Calculated properties

Compound & Symmetry & Case & Method & Remark & HSE06 minimum same-k energy spacing from the lowest conduction band to the next near the conduction band minimum (up to 5 eV) [eV] \\
\hline
MnFeSnSb2(PO4)6 & R3 & carriers: electrons & HSE06 & without spin-orbit coupling & 0.87 \\
Al$_2$Ga$_4$O$_9$ & #12 & carriers: electrons & HSE06 & - & 0.82 \\
beryllium silicon nitride & #55 & - & HSE06 & - & 1.34 \\
BeGeN$_2$ & #33 & - & HSE06 & - & 1.31 \\
AuO$_2$Y & #194 & - & HSE06 & - & 0.34 \\
Ge$_3$Nd$_2$O$_9$ & #2 & carriers: electrons & HSE06 & without spin-orbit coupling & 1.51 \\
clinopyroxene magnesium metagermanate & #15 & - & HSE06 & - & 2.30 \\
AlCaNdO$_4$ & #62 & - & HSE06 & without spin-orbit coupling & 0.89 \\
O$_9$Sb$_2$Zn$_4$ & #165 & carriers: electrons & HSE06 & - & 1.29 \\
cubic diamond (carbon) & - & - & HSE06 & - & 1.71 \\
Mg$_4$O$_7$Zn$_3$ & #65 & carriers: electrons & HSE06 & - & 1.23 \\
BaGeO$_5$Si & #33 & carriers: electrons & HSE06 & - & 0.70 \\
Al$_3$CaO$_7$Sc & #14 & - & HSE06 & - & 1.02 \\
Fe$_{11}$O$_{32}$P$_8$Ti & #2 & carriers: electrons & HSE06 & without spin-orbit coupling & 0.00 \\
In$_4$O$_{21}$P$_6$ & #5 & carriers: electrons & HSE06 & - & 1.39 \\
Ga$_5$IrO$_{15}$Si$_3$ & #11 & - & HSE06 & - & 0.86 \\